Computed values

a collision-limit estimate on ωB97M(2)//PBE0-D3(BJ) with Lindemann falloff gives the gas-phase reaction ZnBr2 → ZnBr + Br (remark: not checked against measurements) a log10(k_max / s⁻¹) at 300 °C in 100 Pa N₂, with k_max an upper bound on the rate constant of -22.8.
a collision-limit estimate on r²SCAN-D4//PBE0-D3(BJ) with Lindemann falloff gives the gas-phase reaction CH2CHCHCH2 → CH2CHCCH2 + H (remark: not checked against measurements) a log10(k_max / s⁻¹) at 300 °C in 100 Pa N₂, with k_max an upper bound on the rate constant of -18.0.
a collision-limit estimate on CCSD(T)//PBE0-D3(BJ) with Lindemann falloff predicts that the gas-phase reaction SiI3N(CH3)2 → SiI2N(CH3)2 + I (remark: not checked against measurements) has a log10(k_max / s⁻¹) at 300 °C in 100 Pa N₂, with k_max an upper bound on the rate constant of -8.7.
a collision-limit estimate on CCSD(T)//PBE0-D3(BJ) with Lindemann falloff predicts that the gas-phase reaction CH2CHI → CH2CH + I (remark: not checked against measurements) has a log10(k_max / s⁻¹) at 300 °C in 100 Pa N₂, with k_max an upper bound on the rate constant of -10.3.